## Cu2ZrWO6 (11-20) (R-3), d_slab = 5.2 Å
DFT-PBEsol results
E_vac − E_VBM: 5.65 eV

## ferroelectric LiNbO3 (R3c), (11-20) surface, 10.3 Å film
DFT-PBE results
CBM depth below vacuum: 3.91 eV
measured: LiNbO3 (R3c): electron affinity 1.5 eV

## Ge4S2TeSe (Pm)
optB86b-vdW results
formation energy: -0.29 eV/atom

## MnW3Co2Ni2 (Fmm2)
PW91 results
calculated energy band gap: 0.00 eV